a-InGaZnO4 at a low density of 4.75 g/cm³, O atom (bonded to 3 In at 2.11 to 2.26 Å), defect-free, quenched sample 1; r2SCAN with semicore states (remark: such values missed their lab check; a learned potential made the glass); ¹⁷O quadrupole coupling C_Q (eQV_zz/h) 3.65 MHz